First-principles data

crystal & space group & theory & remark & result \\
\hline
Ba$_{2}$Cu$_{2}$HfSe$_{3}$S$_{2}$ & C2/m & r2SCAN & - & reciprocal of the direction-averaged inverse hole effective mass 0.548 m_0; highest phonon frequency at q = 0 for the cell used in the calculation 283.9 1/cm; enthalpy of mixing ΔH$_{mix}$ from the C2/m end members Ba$_{2}$Cu$_{2}$HfS$_{5}$ and Ba$_{2}$Cu$_{2}$HfSe$_{5}$ 6.277 meV atom⁻¹ \\
Li$_{2}$SnI$_{6}$ & R$\bar{3}$ & LDA & - & reciprocal of the direction-averaged inverse hole effective mass 0.406 m_0; isotropic shear modulus μ (Hill approximation) 11.14 GPa; Hill Young's modulus E$_{H}$ 28.38 GPa; C11 41.93 GPa; C12 13.02 GPa \\
MnMg$_{3}$Se$_{4}$ & P$\bar{4}$2m & PBEsol & doubtful & reciprocal of the direction-averaged inverse hole effective mass 1.215 m_0 \\
MgMn3SeTe3 & C2 & HISS & - & reciprocal of the direction-averaged inverse hole effective mass 0.559 m_0; largest on-site spin moment 4.650 Bohr magnetons \\
Cs$_{4}$Li$_{4}$Te$_{3}$Se & I4mm & optB88-vdW & - & reciprocal of the direction-averaged inverse hole effective mass 0.825 m_0 \\
K$_{2}$Li$_{2}$TeSe & Pmc2$_{1}$ & PBEsol & - & reciprocal of the direction-averaged inverse hole effective mass 0.645 m_0; isotropic shear modulus μ (Hill approximation) 15.06 GPa; Hill Young's modulus E$_{H}$ 37.11 GPa; highest phonon frequency at q = 0 for the cell used in the calculation 316.7 1/cm; enthalpy of mixing ΔH$_{mix}$ from the Pnma end members KLiTe and KLiSe 13.26 meV atom⁻¹; isotropic Poisson ratio (VRH) 0.232 \\
Lu2InBiO6 & R3 & r2SCAN & - & reciprocal of the direction-averaged inverse hole effective mass 2.846 m_0 \\
Ge$_{4}$Sn$_{2}$SeTe$_{5}$ & P3m1 & r2SCAN & - & reciprocal of the direction-averaged inverse hole effective mass 0.497 m_0 \\
Sr4ZnCuO6 & C2/m & r2SCAN & doubtful & reciprocal of the direction-averaged inverse hole effective mass 1.979 m_0 \\
BeHgZn2S4 & I-42m & PBEsol & - & reciprocal of the direction-averaged inverse hole effective mass 0.469 m_0; isotropic shear modulus μ (Hill approximation) 34.53 GPa; Hill Young's modulus E$_{H}$ 90.27 GPa; C11 110.2 GPa; C12 65.21 GPa \\
CaSnSeTe & Pmm2 & LDA & - & reciprocal of the direction-averaged inverse hole effective mass 0.094 m_0 \\
KAlS2 & Ama2 & PBEsol & doubtful & reciprocal of the direction-averaged inverse hole effective mass 2.012 m_0 \\
TiHf$_{2}$O$_{6}$ & P$\bar{3}$1m & WC & - & reciprocal of the direction-averaged inverse hole effective mass 0.811 m_0; isotropic shear modulus μ (Hill approximation) 114.6 GPa; Hill Young's modulus E$_{H}$ 293.1 GPa; C11 401.3 GPa; C12 182.6 GPa \\
SnHfSi$_{2}$O$_{8}$ & P2/m & r2SCAN & - & reciprocal of the direction-averaged inverse hole effective mass 1.504 m_0 \\
Ag$_{2}$GaBSe$_{4}$ & I$\bar{4}$ & r2SCAN+D3(BJ) & doubtful & reciprocal of the direction-averaged inverse hole effective mass 0.701 m_0 \\
Sr$_{2}$CAs$_{2}$BrI & Cm & PBEsol & - & reciprocal of the direction-averaged inverse hole effective mass 0.455 m_0 \\
Cd$_{6}$S$_{3}$SeTe$_{2}$ & P3m1 & r2SCAN & - & reciprocal of the direction-averaged inverse hole effective mass 0.266 m_0 \\
Al3PAs2 & Pmm2 & PBEsol & - & reciprocal of the direction-averaged inverse hole effective mass 0.395 m_0; isotropic shear modulus μ (Hill approximation) 41.58 GPa; Hill Young's modulus E$_{H}$ 105.7 GPa; isotropic Poisson ratio (VRH) 0.271; estimated Vickers hardness (empirical correlation) 6.278 GPa \\
Pb2AlTaO6 & Fm-3m & r2SCAN+rVV10 & - & reciprocal of the direction-averaged inverse hole effective mass 0.454 m_0 \\
HfTiN2O & I4mm & PBEsol & doubtful & reciprocal of the direction-averaged inverse hole effective mass 0.534 m_0 \\
Cu2GeS3TeZn & Cm, No. 8 & N12 & - & reciprocal of the direction-averaged inverse hole effective mass 0.293 m_0; isotropic shear modulus μ (Hill approximation) 32.14 GPa; Hill Young's modulus E$_{H}$ 83.80 GPa; isotropic Poisson ratio (VRH) 0.303; polycrystalline longitudinal sound velocity 4.755 km/s \\
YMg$_{2}$SbO$_{6}$ & R3 & r2SCAN+D3(BJ) & doubtful & reciprocal of the direction-averaged inverse hole effective mass 3.818 m_0 \\
CaInICl$_{2}$ & Cmc2$_{1}$ & r2SCAN & - & reciprocal of the direction-averaged inverse hole effective mass 2.787 m_0; highest phonon frequency at q = 0 for the cell used in the calculation 228.5 1/cm; enthalpy of mixing ΔH$_{mix}$ from the Cmcm end members CaInCl$_{3}$ and CaInI$_{3}$ 4.876 meV atom⁻¹ \\
MgZn$_{6}$Se$_{5}$Te$_{2}$ & R3m & r2SCAN & - & reciprocal of the direction-averaged inverse hole effective mass 0.392 m_0 \\
Ag$_{6}$TeO$_{6}$ (silver orthotellurate) & R$\bar{3}$ & r2SCAN & - & reciprocal of the direction-averaged inverse hole effective mass 1.433 m_0 \\
YScIn2N4 & I4/mmm & r2SCAN & - & reciprocal of the direction-averaged inverse hole effective mass 0.600 m_0 \\
Fr$_{2}$Na$_{3}$Cl$_{5}$ & C2/m & r2SCAN & doubtful & reciprocal of the direction-averaged inverse hole effective mass 3.835 m_0 \\
Ga$_{2}$Y$_{3}$N$_{5}$ & R3m & r2SCAN & - & reciprocal of the direction-averaged inverse hole effective mass 4.345 m_0 \\
Sb2Se2ICl & C2/m & vdW-DF-cx & - & reciprocal of the direction-averaged inverse hole effective mass 0.841 m_0 \\
Pb$_{3}$Ge$_{4}$S$_{3}$Se$_{4}$ & R3m & r2SCAN & doubtful & reciprocal of the direction-averaged inverse hole effective mass 0.228 m_0 \\
IrRh$_{3}$P$_{4}$S$_{4}$ & R3 & r2SCAN & - & reciprocal of the direction-averaged inverse hole effective mass 0.481 m_0; highest phonon frequency at q = 0 for the cell used in the calculation 468.9 1/cm; enthalpy of mixing ΔH$_{mix}$ from the P213 end members IrPS and RhPS -0.501 meV atom⁻¹ \\
ScTaO$_{4}$ (scandium tantalate) & I$\bar{4}$m2 & LDA & - & reciprocal of the direction-averaged inverse hole effective mass 1.649 m_0; isotropic shear modulus μ (Hill approximation) 52.36 GPa; Hill Young's modulus E$_{H}$ 143.6 GPa; C11 431.8 GPa; C12 111.3 GPa \\